Calculations on N on B's site next to interstitial H in h-BN [P63/mmc] (at the measured lattice, charge 0, spin 1/2, about Cs symmetry, nucleus: H with 1 N at 1.00 Å, part of the defect, 1.99 Å from the atom with the most spin) with r2SCAN on HSE06 geometries yield a ¹H Fermi contact coupling of 6.74 MHz, a ¹H dipolar hyperfine coupling T (A∥ = a_iso + 2T) of 6.42 MHz and a site spin magnetisation (Voronoi-cell integration) of 0.011 electrons.